Calculated properties

WRu5, (10-10) slab, film thickness ca. 8 Å, Miller–Bravais indices {11-20} in the hexagonal parent, Ir substitution at the outermost Ru positions by r²SCAN → N(E) within ~0.2 eV of E_F 1.012 states/eV per atom
Mn3Si [Pmmn] by r²SCAN → N(E) within ~0.2 eV of E_F 0.585 states/eV per atom, spin polarisation near the Fermi level -11.40 %, largest local magnetic moment (spin contribution) 2.498 μ_B [expt.: Mn3Si (D0_3, Fm-3m): ordered moment = 0.19 μB (for Mn, 4.2 K, B/D sites)]
marcasite-type NiSe2, (001) slab, thickness t = 5.4 Å by r²SCAN → N(E) within ~0.2 eV of E_F 0.572 states/eV per atom
TaRhAl2 [P4/mmm, No. 123] by r²SCAN+SOC → N(E) within ~0.2 eV of E_F 0.294 states/eV per atom
MoVC2, (10-10) film, about 10 Å thick, with Ge for the outermost C by r²SCAN → N(E) within ~0.2 eV of E_F 0.760 states/eV per atom
Tm, (001) film, about 8 Å thick, with La for the outermost Tm by PBEsol (remark: doubtful) → N(E) within ~0.2 eV of E_F 4.314 states/eV per atom, spin polarisation near the Fermi level -45.45 %
MgScHf [P4/nmm, No. 129], (100) slab, thickness t = 7.9 Å by BEEF-vdW → N(E) within ~0.2 eV of E_F 1.313 states/eV per atom
Au2GaSb [I-42d, No. 122], (110) slab, thickness t = 6.4 Å by HISS → N(E) within ~0.2 eV of E_F 0.288 states/eV per atom
NbAu2 [Cmcm, No. 63], (001) slab, thickness t = 4.8 Å by r²SCAN+SOC → N(E) within ~0.2 eV of E_F 0.378 states/eV per atom
ScZr4N5 [I4/m, No. 87], (110) slab, thickness t = 10.1 Å by r²SCAN+SOC → N(E) within ~0.2 eV of E_F 0.345 states/eV per atom
SrCuMnSe3 [P2_1/m, No. 11], (010) slab, thickness t = 7.8 Å by HSE06 → N(E) within ~0.2 eV of E_F 0.159 states/eV per atom, spin polarisation near the Fermi level 100 %, largest local magnetic moment (spin contribution) 4.075 μ_B
Au2Cu3InSn6 [P-3m1, No. 164], (10-10) slab, thickness t = 11.2 Å by r²SCAN → N(E) within ~0.2 eV of E_F 0.377 states/eV per atom
Zn2ZrGe2 [Cmcm], (001) surface, 3.8 Å film by PBEsol (remark: doubtful) → N(E) within ~0.2 eV of E_F 0.503 states/eV per atom
TaV4Mo5 [P4/mmm, No. 123], (101) slab, thickness t = 9.0 Å by LDA → N(E) within ~0.2 eV of E_F 0.948 states/eV per atom
ScTi3, (001) film, about 9 Å thick ({0001} on the underlying hexagonal axes), with Sn for the outermost Sc by r²SCAN → N(E) within ~0.2 eV of E_F 0.824 states/eV per atom, spin polarisation near the Fermi level -22.36 %, largest local magnetic moment (spin contribution) 0.849 μ_B
Rh2InSn [I4/mmm], (100) surface, 4.4 Å film by r²SCAN → N(E) within ~0.2 eV of E_F 0.872 states/eV per atom